Calculated properties

scalar-relativistic Hartree-Fock predicts that an isolated system of one neutral platinum atom and one neutral mercury atom (head-on impact, CM-frame energies, lowest electronic state obtained) (remark: not checked against measurements) has a minimum approach distance at an energy of 300 eV of 1.044 angstrom, a minimum approach distance at an energy of 1000 eV of 0.793 angstrom and a minimum approach distance at an energy of 3000 eV of 0.597 angstrom.
scalar-relativistic ωB97M-V predicts that an isolated system of one neutral manganese atom and one neutral indium atom (head-on impact, CM-frame energies, lowest electronic state obtained) (remark: not checked against measurements) has a minimum approach distance at an energy of 1 eV of 2.203 angstrom, a minimum approach distance at an energy of 3 eV of 1.987 angstrom, a minimum approach distance at an energy of 10 eV of 1.678 angstrom, a minimum approach distance at an energy of 30 eV of 1.408 angstrom, a minimum approach distance at an energy of 100 eV of 1.105 angstrom and a minimum approach distance at an energy of 300 eV of 0.840 angstrom.
scalar-relativistic r²SCAN predicts that an isolated pair of neutral Na and K atoms (lowest electronic state found, head-on collision, by centre-of-mass energy) (remark: not checked against measurements) has a minimum approach distance at an energy of 1000 eV of 0.4011 angstrom and a minimum approach distance at an energy of 3000 eV of 0.2428 angstrom.
scalar-relativistic PBE0 predicts that an isolated pair of neutral Li and Ru atoms (lowest electronic state found, head-on collision, by centre-of-mass energy) (remark: not checked against measurements) has a minimum approach distance at an energy of 1 eV of 1.635 angstrom, a minimum approach distance at an energy of 3 eV of 1.437 angstrom, a minimum approach distance at an energy of 10 eV of 1.166 angstrom, a minimum approach distance at an energy of 30 eV of 0.943 angstrom, a minimum approach distance at an energy of 100 eV of 0.701 angstrom and a minimum approach distance at an energy of 300 eV of 0.4984 angstrom.
scalar-relativistic Hartree-Fock predicts that an isolated system of one neutral beryllium atom and one neutral germanium atom (head-on impact, CM-frame energies, lowest electronic state obtained) (remark: not checked against measurements) has a minimum approach distance at an energy of 1000 eV of 0.3067 angstrom and a minimum approach distance at an energy of 3000 eV of 0.1856 angstrom.
scalar-relativistic ωB97M-V predicts that an isolated pair of neutral Ge and Nb atoms (lowest electronic state found, head-on collision, by centre-of-mass energy) (remark: not checked against measurements) has a minimum approach distance at an energy of 1 eV of 1.853 angstrom, a minimum approach distance at an energy of 3 eV of 1.763 angstrom, a minimum approach distance at an energy of 10 eV of 1.590 angstrom, a minimum approach distance at an energy of 30 eV of 1.366 angstrom, a minimum approach distance at an energy of 100 eV of 1.094 angstrom and a minimum approach distance at an energy of 300 eV of 0.844 angstrom.
scalar-relativistic PBE0 predicts that an isolated system of one neutral selenium atom and one neutral antimony atom (head-on impact, CM-frame energies, lowest electronic state obtained) (remark: not checked against measurements) has a minimum approach distance at an energy of 1000 eV of 0.668 angstrom and a minimum approach distance at an energy of 3000 eV of 0.472 angstrom.
scalar-relativistic LDA gives an isolated system of one neutral nitrogen atom and one neutral rubidium atom (head-on impact, CM-frame energies, lowest electronic state obtained) (remark: not checked against measurements) a minimum approach distance at an energy of 1 eV of 1.642 angstrom, a minimum approach distance at an energy of 3 eV of 1.469 angstrom, a minimum approach distance at an energy of 10 eV of 1.258 angstrom, a minimum approach distance at an energy of 30 eV of 1.057 angstrom, a minimum approach distance at an energy of 100 eV of 0.833 angstrom and a minimum approach distance at an energy of 300 eV of 0.618 angstrom.
scalar-relativistic Hartree-Fock gives an isolated pair of neutral Rb and Ag atoms (lowest electronic state found, head-on collision, by centre-of-mass energy) (remark: not checked against measurements) a minimum approach distance at an energy of 1 eV of 2.443 angstrom, a minimum approach distance at an energy of 3 eV of 2.135 angstrom, a minimum approach distance at an energy of 10 eV of 1.770 angstrom, a minimum approach distance at an energy of 30 eV of 1.465 angstrom, a minimum approach distance at an energy of 100 eV of 1.160 angstrom and a minimum approach distance at an energy of 300 eV of 0.918 angstrom.
scalar-relativistic MP2 gives an isolated system of one neutral technetium atom and one neutral mercury atom (head-on impact, CM-frame energies, lowest electronic state obtained) (remark: not checked against measurements) a minimum approach distance at an energy of 1 eV of 2.311 angstrom, a minimum approach distance at an energy of 3 eV of 2.103 angstrom, a minimum approach distance at an energy of 10 eV of 1.829 angstrom, a minimum approach distance at an energy of 30 eV of 1.538 angstrom and a minimum approach distance at an energy of 100 eV of 1.233 angstrom.
scalar-relativistic r²SCAN predicts that an isolated pair of neutral Si and I atoms (lowest electronic state found, head-on collision, by centre-of-mass energy) (remark: not checked against measurements) has a minimum approach distance at an energy of 1 eV of 1.866 angstrom, a minimum approach distance at an energy of 3 eV of 1.790 angstrom, a minimum approach distance at an energy of 10 eV of 1.624 angstrom, a minimum approach distance at an energy of 30 eV of 1.393 angstrom, a minimum approach distance at an energy of 100 eV of 1.075 angstrom and a minimum approach distance at an energy of 300 eV of 0.808 angstrom.
scalar-relativistic LDA gives an isolated system of one neutral manganese atom and one neutral copper atom (head-on impact, CM-frame energies, lowest electronic state obtained) (remark: not checked against measurements) a minimum approach distance at an energy of 1 eV of 1.674 angstrom, a minimum approach distance at an energy of 3 eV of 1.579 angstrom, a minimum approach distance at an energy of 10 eV of 1.401 angstrom, a minimum approach distance at an energy of 30 eV of 1.182 angstrom, a minimum approach distance at an energy of 100 eV of 0.937 angstrom and a minimum approach distance at an energy of 300 eV of 0.721 angstrom.
scalar-relativistic CCSD(T) predicts that an isolated system of one neutral fluorine atom and one neutral lead atom (head-on impact, CM-frame energies, lowest electronic state obtained) (remark: not checked against measurements) has a minimum approach distance at an energy of 300 eV of 0.746 angstrom, a minimum approach distance at an energy of 1000 eV of 0.524 angstrom and a minimum approach distance at an energy of 3000 eV of 0.3552 angstrom.
scalar-relativistic LDA predicts that an isolated pair of neutral Cl and Nb atoms (lowest electronic state found, head-on collision, by centre-of-mass energy) (remark: not checked against measurements) has a minimum approach distance at an energy of 1000 eV of 0.542 angstrom and a minimum approach distance at an energy of 3000 eV of 0.371 angstrom.
scalar-relativistic PBE0 gives an isolated system of one neutral sulfur atom and one neutral tantalum atom (head-on impact, CM-frame energies, lowest electronic state obtained) (remark: not checked against measurements; lacks spin-orbit coupling, which matters here) a minimum approach distance at an energy of 1 eV of 1.642 angstrom, a minimum approach distance at an energy of 3 eV of 1.596 angstrom, a minimum approach distance at an energy of 10 eV of 1.483 angstrom, a minimum approach distance at an energy of 30 eV of 1.306 angstrom, a minimum approach distance at an energy of 100 eV of 1.047 angstrom and a minimum approach distance at an energy of 300 eV of 0.812 angstrom.
scalar-relativistic PBE0 predicts that an isolated system of one neutral nickel atom and one neutral yttrium atom (head-on impact, CM-frame energies, lowest electronic state obtained) (remark: not checked against measurements) has a minimum approach distance at an energy of 1000 eV of 0.596 angstrom and a minimum approach distance at an energy of 3000 eV of 0.4155 angstrom.